DFT results

Crystal	Symmetry	Theory	Result
CaCuPd3Zn2	Fmm2	r²SCAN	mean distance from Pd to its 11 nearest neighbours 2.801 Å
Ni3PdPt4Sn4	Cm	r²SCAN	mean distance from Pd to its 11 nearest neighbours 2.873 Å; mean distance from Ni to its 11 nearest neighbours 2.844 Å